First-principles data

Calculations on MoO2Cl2 adsorbed on a full inhibitor layer of trimethoxy(phenyl)silane (bound by SiPh(OMe)3 + H* → SiC8H11O2* + CH4O; 2.1 per nm²) on amorphous SiO2 film surface with an areal OH density of 4.1/nm² (1.45 nm² of surface per supercell) with transition-state theory on HSE06-D3(BJ)//r²SCAN+rVV10 (remark: not checked against measurements; one patch of a glass that a learned potential made; the slab has a lower form; with estimated vibrations) yield an Ea(molecular desorption, 400 °C) in the Arrhenius rate law of 0.66 eV, a log10 of the molecular desorption rate constant in s⁻¹ at 250 °C of 11.5 and a log10 of the molecular desorption rate constant in s⁻¹ at 400 °C of 13.0.